Calculated properties

compound & space group & case & theory & result \\
\hline
Ag$_{11}$CuSn$_4$ & Pm & -2% biaxial strain in the (001) plane & DFT-PBE & longest Ag–X distance (X = first-shell neighbor) 3.223 Å; out-of-plane strain ε$_⊥$ for the (001) orientation 2.812 % \\
Ag$_3$Sb & Pmm2 & -2% uniaxial strain along [001] & DFT-r2SCAN & longest Ag–X distance (X = first-shell neighbor) 3.332 Å; average lateral strain 0.843 % \\